First-principles data

Calculations on As2In4PSb in No. 156 with r2SCAN meta-GGA (remark: without LO-TO splitting) yield a maximum zone-center phonon frequency (no LO-TO splitting) of 310 1/cm.
Calculations on Sc2In2Te3 in R-3m with PBE+D3(BJ) yield an electronic DOS in a window of about ±0.2 eV centered on the Fermi energy of 0.963 states/eV per atom.
Calculations on Ag6InSn in No. 123 with PET-OMat-S (machine-learned potential) yield a bulk elastic modulus of 75 GPa.
Calculations on CrMoN5W3 in No. 156 (+1% uniaxial strain along [0001]) with LAK (remark: doubtful) yield a largest atomic spin magnetic moment of 2.079 μB.
With DFT (PBEsol), we obtain for C6PbSi5 in No. 156 (remark: doubtful: the gap is so narrow that the bands may be crossed or inverted) a calculated minimum direct band gap of 0.887 eV.
With DFT-LDA, we obtain for Cu4Fe3In in No. 47 (remark: doubtful: it includes the strain energy of another functional's geometry) a formation enthalpy of 0.17 eV/atom.
With DFT (PBE), we obtain for cubic lanthanum aluminum oxide in No. 221 (+1% uniaxial strain along [001]) a ρ of 6.389 g cm⁻³, a mean nearest-neighbour (NN) spacing of 2.062 Å, a minimum first-shell distance around Al of 1.900 Å, a distance from Al to its farthest first-shell neighbor of 1.924 Å and an average strain perpendicular to the loading direction of -0.269 %. As measured, unstrained LaAlO3 (pseudocubic perovskite, R-3c) has a density of 6.51 g/cm³ (single crystal, 298 K).
With DFT (PBEsol), we obtain for Mg4ZnO5 in I4/m (+1% biaxial strain in the (001) plane) an electron effective mass of 0.32 m0.
Calculations on tantalum(V) oxide in No. 25 (+0.5% uniaxial strain along [001]) with r2SCAN meta-GGA yield a harmonic mean of the directional hole effective masses of 1.819 m0, a strain energy Es of 0.292 meV/atom and a uniaxial normal stress (compression negative) of 1.646 GPa.
With DFT-LDA, we obtain for D023 Pd3Tl (+0.5% biaxial strain in the (110) plane) (remark: doubtful) an electronic DOS in a window of about ±0.2 eV centered on the Fermi energy of 0.331 states/eV per atom.
Calculations on AuCd2CuPb2 in No. 22 with DFT (PBE) yield a calculated band-gap energy of 0.00 eV.
With PET-MAD-S 1.6+D3(BJ) (machine-learned potential), we obtain for F6K2NaY in No. 225 a bulk elastic modulus of 43 GPa.
Calculations on 1T-hafnium(IV) selenide in No. 164 (-3% biaxial strain in the (0001) plane) with HSE06 hybrid DFT (remark: doubtful: the step to a band edge, which was taken from another method's bands, may not hold here) yield a calculated band-gap energy of 0.39 eV. In experiments on unstrained HfSe2 (P-3m1), the band gap is 1.1 eV.
With DFT (PBEsol), we obtain for As2GeS2Te2 in No. 8 a volume per atom of 25.5 Å^3/atom.
Calculations on Eu4Pb6Rh7 in No. 229 with PBE+U yield a formation enthalpy of -0.30 eV/atom.
With r2SCAN meta-GGA, we obtain for HfZr3Se8 in P-43m a ρ of 6.271 g cm⁻³, a mean nearest-neighbour (NN) spacing of 2.668 Å, an a of 6.596 Å and a ⟨d⟩ from the Se site to its 10 NNs of 3.161 Å.